crystal	symmetry	system	observed	method	remark	result
ScPdPt2	P4/mmm	-	-	r2SCAN	-	temperature coefficient of resistance (TCR) at 300 K 0.35 % per K; electrical resistivity at 77 K 2.9 μΩ cm; 300 K resistivity of a 8 nm line along the most conductive of the three axes 24 μΩ cm; current-weighted average electron MFP ⟨ℓ⟩ at 300 K 9.1 nm; Drude scattering time τ at 300 K 13 fs; κ_e (Wiedemann–Franz, 300 K) 45 W/m·K
ZnCaSrAsP	Cmc21	-	-	r2SCAN	-	root-mean-square displacement of zinc atoms along a at 298 K 0.089 Å; Zn rms displacement from equilibrium along b, ⟨u_b²⟩^(1/2), at 298 K 0.107 Å; u_rms,∥c(Zn, 298 K) 0.116 Å; root-mean-square displacement of arsenic atoms along a at 298 K 0.081 Å; As rms displacement from equilibrium along b, ⟨u_b²⟩^(1/2), at 298 K 0.085 Å; u_rms,∥c(As, 298 K) 0.113 Å
Al2Fe3Si3	P-1	-	-	r2SCAN	-	lattice vibrational free energy at 50 K 58 meV per atom; lattice vibrational free energy at 100 K 57 meV per atom; lattice vibrational free energy at 200 K 50 meV per atom; lattice vibrational free energy at 298 K 34 meV per atom; lattice vibrational free energy at 600 K -51 meV per atom; lattice vibrational free energy at 1000 K -222 meV per atom
Mn2CaP2	P-3m1	-	-	r²SCAN and PBEsol+U	-	high-frequency dielectric constant ε_∞ 10.2; ionic part of the relative permittivity 4.71; index of refraction (n) 3.19; birefringence Δn 0.035; sub-bandgap reflectance 0.274; electronic polarizability 17.5 Å³ per formula unit
Ni4GeSi3	P21/m	Ni 2p XPS peak, reference: NiAl, in space group 221	-	r2SCAN	-	binding energy E_B (E_F = 0) 853.47 eV; core-level binding energy shift 0.67 eV; initial-state contribution to the binding energy shift 0.65 eV; final-state contribution to the CLS 0.03 eV
WMoSe4	Cmm2	holes	-	r²SCAN + SOC	The undoped crystal's own electrons and holes change the coefficient by 10 μV/K or more up to 10¹⁸ per cm³ at 900 K, and the second set's often at heavier doping and lower temperature too. Those values hang on the gap, and on giving electrons and holes the same relaxation time. r2SCAN usually makes a gap too narrow. HSE06 gives these bands a gap of 1.43 eV	Seebeck coefficient S at T = 600 K and doping concentration 1e+18 cm⁻³ 601 μV/K; Seebeck coefficient S at T = 600 K and doping concentration 1e+19 cm⁻³ 404 μV/K; Seebeck coefficient S at T = 600 K and doping concentration 1e+20 cm⁻³ 221 μV/K; Seebeck coefficient S at T = 600 K and doping concentration 1e+21 cm⁻³ 86 μV/K
AuLaBaSeS2	Cmcm	-	-	r²SCAN+rVV10	without LO-TO splitting	top zone-centre optical mode 260 1/cm
TiS2	R-3m	conduction-band electrons	-	HSE06 + SOC	-	maximum PF/τ at 300 K 21 ×10¹⁰ W/(m K² s); maximum PF/τ at 600 K 62 ×10¹⁰ W/(m K² s); maximum PF/τ at 900 K 100 ×10¹⁰ W/(m K² s)
NbNiGe	Pnma	-	-	r2SCAN	-	volumetric expansion from zero-point vibrations relative to the static lattice 0.39 % of volume; V(300 K) 14.26 Å3/atom; crystal density (300 K) 8.70 g/cm3; static bulk modulus 202 GPa; bulk modulus at 0 K 199 GPa; bulk modulus at 300 K 195 GPa
OsNa2O4	P-62m	free holes	-	r²SCAN + SOC	The undoped crystal's own electrons and holes change the coefficient by 10 μV/K or more up to 10¹⁹ per cm³ at 600 K and up to 10²⁰ at 900 K, and the second set's often at heavier doping and lower temperature too. Those values hang on the gap, and on giving electrons and holes the same relaxation time. r2SCAN usually makes a gap too narrow. HSE06 gives these bands a gap of 1.79 eV	Seebeck coefficient S at T = 300 K and doping concentration 1e+18 cm⁻³ 728 μV/K; Seebeck coefficient S at T = 300 K and doping concentration 1e+19 cm⁻³ 530 μV/K; Seebeck coefficient S at T = 300 K and doping concentration 1e+20 cm⁻³ 334 μV/K; Seebeck coefficient S at T = 300 K and doping concentration 1e+21 cm⁻³ 149 μV/K
PtAgAsS2	Cmc21	conduction-band electrons	-	HSE06 + SOC	-	Seebeck coefficient S at T = 600 K and doping concentration 1e+18 cm⁻³ -566 μV/K; Seebeck coefficient S at T = 600 K and doping concentration 1e+19 cm⁻³ -375 μV/K; Seebeck coefficient S at T = 600 K and doping concentration 1e+20 cm⁻³ -205 μV/K; Seebeck coefficient S at T = 600 K and doping concentration 1e+21 cm⁻³ -92 μV/K
AlSrB3O7	Cmme	-	-	r2SCAN	-	root-mean-square displacement of strontium atoms along a at 298 K 0.068 Å; Sr rms displacement from equilibrium along b, ⟨u_b²⟩^(1/2), at 298 K 0.066 Å; u_rms,∥c(Sr, 298 K) 0.075 Å; root-mean-square displacement of aluminum atoms along a at 298 K 0.066 Å; Al rms displacement from equilibrium along b, ⟨u_b²⟩^(1/2), at 298 K 0.052 Å; u_rms,∥c(Al, 298 K) 0.053 Å
Ba3P14	P21/c	holes	-	HSE06 + SOC	-	Seebeck coefficient S at T = 900 K and doping concentration 1e+18 cm⁻³ 757 μV/K; Seebeck coefficient S at T = 900 K and doping concentration 1e+19 cm⁻³ 559 μV/K; Seebeck coefficient S at T = 900 K and doping concentration 1e+20 cm⁻³ 361 μV/K; Seebeck coefficient S at T = 900 K and doping concentration 1e+21 cm⁻³ 170 μV/K
Y3Si6N11	P4bm	-	-	r2SCAN	-	one-dimensional r.m.s. amplitude of vibration of yttrium atoms at 0 K 0.037 Å; one-dimensional r.m.s. amplitude of vibration of silicon atoms at 0 K 0.038 Å; one-dimensional r.m.s. amplitude of vibration of nitrogen atoms at 0 K 0.053 Å
TiGa2CoO6	R3	-	-	r²SCAN+U	-	one-dimensional r.m.s. amplitude of vibration of cobalt atoms at 298 K 0.068 Å; one-dimensional r.m.s. amplitude of vibration of gallium atoms at 298 K 0.066 Å; one-dimensional r.m.s. amplitude of vibration of titanium atoms at 298 K 0.063 Å; one-dimensional r.m.s. amplitude of vibration of oxygen atoms at 298 K 0.071 Å
V5Sb4	I4/m	-	-	r2SCAN	-	u_rms,∥c(V, 298 K) 0.086 Å; rms displacement of V perpendicular to c at 298 K 0.076 Å; u_rms,∥c(Sb, 298 K) 0.077 Å; rms displacement of Sb perpendicular to c at 298 K 0.079 Å
BiLaS3	P21/m	-	-	r²SCAN+rVV10	-	calculated minimum direct band gap 1.60 eV; calculated band gap with SOC 1.01 eV
K2CaZr(C2O4)4·8H2O	I-4	-	-	r²SCAN+rVV10 and r²SCAN	-	dominant Raman mode frequency 3380 1/cm; area percentage of the strongest Raman peak 13; scattering efficiency of the most intense Raman band 45 ×10⁻⁹ per cm per sr; total Raman scattering efficiency 340 ×10⁻⁹ per cm per sr; ⟨ε_∞⟩ 2.40
Ni2CaTeO6	R3	-	-	r²SCAN+U	without LO-TO splitting	top zone-centre optical mode 698 1/cm
Hf	P63/mmc	-	Hf (hcp, P63/mmc): bulk modulus 109 GPa (polycrystal, 298 K)	r2SCAN	-	dω_max/dP 1.2 cm-1/GPa; mode gamma of the highest-energy phonon 1.20; minimum of −∂ln ω_i/∂ln V over modes with ω_i ≥ 50 cm-1 -0.2; B 110 GPa
stannite SnZnAg2Te4	-	-	-	r²SCAN+rVV10	-	u_rms,∥c(Te, 298 K) 0.127 Å; rms displacement of Te perpendicular to c at 298 K 0.139 Å
CsSbClF3	I-42m	-	-	r2SCAN	has imaginary modes	wavenumber of the most imaginary phonon mode -19 1/cm; highest phonon frequency ω_max 574 1/cm; frequency of the highest longitudinal optical (LO) mode at the Γ point 573 1/cm
spinel Co2ZnO4	-	-	-	r²SCAN+U	-	high-frequency dielectric constant ε_∞ 5.90; ionic part of the relative permittivity 3.03; index of refraction (n) 2.43; birefringence Δn 0.000; sub-bandgap reflectance 0.174; electronic polarizability 9.72 Å³ per formula unit
Al6AuSr	P4/mmm	-	-	PBEsol + SOC	-	energy below which phonons contribute half of the electrical resistivity at 77 K 10 meV